interstitial-type H defect near the boundary of non-crystalline SiO2 on non-crystalline InGaZnO4, 0.3 Å into the amorphous SiO2 from interface 2, bonded to 1 O at charge +1, bonded to 1 In + 1 Zn at charge -1 by HISS (remark: one site in one model; one charge is only metastable; the H stays a proton, with its electrons on the stack's own atoms; a charge may be bound only by the small cell; its depth differs with its charge; the same calculation in HSE06 missed its lab check) -> transition level above valence band of amorphous InGaZnO4 (+1/0) 4.14 eV